Calculated properties

Compound & Case & Theory & Remark & QCC C_Q for Zn-67 [MHz] \\
\hline
amorphous InGaZnO$_{4}$ with a low mass density of 4.75 g cm⁻³ & Zn atom (bonded to 4 O; 3.61 Å from the defect) at an O vacancy holding one H (charge -1; as H on metal; the missing O was bonded to 2 In and 1 Ga; nearest metals Ga at 1.7 Å, In at 1.9 Å, Ga at 3.3 Å, Zn at 3.6 Å and In at 3.7 Å) & LAK on r2SCAN geometries & such values missed their lab check; a learned potential made the glass; it may ionize in a larger cell; metals trap two of the electrons, and in HSE06 such forms are almost never as stable as charge +1 & 29.4 \\